Calculated properties

Compound; System; Method; Remark; net spin within the atom's Voronoi cell [electrons]
4H-silicon carbide; Ca atom occupying a Si lattice site (Ca_Si), 4H polytype, charge +1, spin 3/2, on the quasi-cubic site of Si, about Cs symmetry, nucleus: C with 3 Si at 1.83 to 1.85 Å and 1 Ca at 2.24 Å, 3.65 Å from the atom with the most spin, mean of 2 alike; r2SCAN on HSE06 geometries; "a state with opposed spins is lower; the ground state is unsure"; 0.410